cubic Cs3Sb
functional: r2SCAN+rVV10
volume: 47 Å³/atom

monoclinic lanthanum aluminum tungsten nitride La2AlWN5 in P2_1/c, No. 14
functional: r²SCAN
calculated E_g: 2.3 eV

monoclinic iron cobalt aluminum silicide Fe4CoAl4Si in Pm, No. 6, double counting: fixed, bands: pbesol, kelvin: 600
functional: PBEsol+DMFT at 600 K with a fixed double counting, paramagnetic
DMFT bandgap E_g in the PM phase: 0.0 eV
DMFT mass enhancement: 1.90
DMFT electronic specific heat coefficient per formula unit: 53.3 mJ/(mol K²)
largest long-lived local moment of the paramagnet along a single axis from dynamical mean-field theory: 0.80 μ_B
largest instantaneous local magnetic moment along one axis from DMFT: 1.83 μ_B

hexagonal scandium niobium nitride ScNbN2 in P6_3/mmc, No. 194
functional: HSE
calculated E_g (direct): 0.43 eV

rhombohedral Fe-Ir-Pd compound Fe2IrPd in R-3m, No. 166
functional: r²SCAN
energy lowering from the most stable collinear to a spiral spin structure: 0.0 meV per magnetic atom
turn angle per unit length of the magnetic spiral: 0 ° per nm
canting angle from collinear alignment of the spin spiral's closest spins that rotate relative to each other: 0.00 °
fractional lowering of the spin-twist energy by competing exchange: 20 %

trigonal Co-Rh-Bi compound Co3RhBi4 in P-3m1, No. 164
functional: r2SCAN+rVV10
volume: 20 Å³/atom

FePd2Ge3 in Pnma
functional: GGA-PBEsol
G: 56 GPa
Young's modulus: 150 GPa

tetragonal calcium aluminum telluride CaAl2Te4 in P4/nbm, No. 125
functional: r2SCAN+rVV10
ΔE_f: -0.9 eV/atom

alpha-Fe2O3
functional: r2SCAN+U
density: 5.23 g/cm^3
decomposition energy (negative if stable): -107 meV atom⁻¹
experimental value: density = 5.26 g/cm³ (α (hematite))

triclinic zinc molybdenum oxide ZnMo2O7 in P-1, No. 2
functional: r²SCAN
volume: 13 Å³/atom

tetragonal molybdenum silicide MoSi in P4/nmm, No. 129
functional: r2SCAN+DMFT at 600 K with a fixed double counting, paramagnetic
DMFT bandgap E_g in the PM phase: 0.0 eV
DMFT mass enhancement: 1.08
DMFT electronic specific heat coefficient per formula unit: 1.4 mJ/(mol K²)
instantaneous on-site magnetic moment m_inst (DMFT): 1.7 μ_B
long-lived local magnetic moment (DMFT): 0.05 μ_B

Bi2ZnTiO6 in Cm
functional: r2SCAN+D4
G: 37 GPa
Young's modulus: 97 GPa